DFT results

r2SCAN+rVV10 predicts that AlCuTeS in I212121, #24 has a net spin moment of 0.0 μB/atom.
r²SCAN gives HfMoSi in P-62m a volume per atom of 16 A^3/atom.
r2SCAN+rVV10 gives Ba3RhC3N3 in P63/m, #176 a net spin moment of 0.0 μB/atom.
RPBE predicts that a (010) slab of Sc-Cu-Sn compound Sc12Cu5Sn in Immm, #71 has an E_ads(H) from RPBE of -1.13 eV.